First-principles data

formula	space group	functional	result	measured
SbTe	Fm3̄m	r2SCAN+rVV10	crystal density 6.73 g/cm³; ΔE vs. competing phases 139 meV/atom; cohesive energy 2.62 eV per atom; DOS at the Fermi level 0.59 per eV per atom	-
AuHS	C2/m	r2SCAN+D4	volume 18.8 Å³/atom	-
SrCaIBr₃	Pc	HSE06	calculated minimum direct band gap 5.23 eV; calculated band gap in the presence of spin-orbit coupling 5.01 eV	-
strontium tin oxide	Imma	r²SCAN	crystal density 6.37 g/cm³; ΔE vs. competing phases -36 meV/atom; cohesive energy 5.19 eV per atom	SrSnO3 (perovskite, Pnma): density = 6.434 g/cm³ (from unit-cell volume)
FeOCl-type titanium nitride bromide	-	r²SCAN	static k value 37.7	-
Li2ThO3	C2/c	r²SCAN	net magnetization 0.00 μ_B/atom	-
hafnium tritelluride	C2/m	r2SCAN, from the optical spectrum	Drude plasma energy ħω_p 5.01 eV	-
Cs₂SnP₂	C2/c	r2SCAN+rVV10	heat of formation -0.53 eV per atom	-